DFT results

Q: What does r2SCAN meta-GGA give for BeS (space group P42/mnm)?
A: The volume per atom is 15.1 Å3/atom.